Computed values

HISS gives manganese germanium nitride (MnGeN₂) in P6₃/mmc, #194 a magnetization M of 0.75 μB/atom.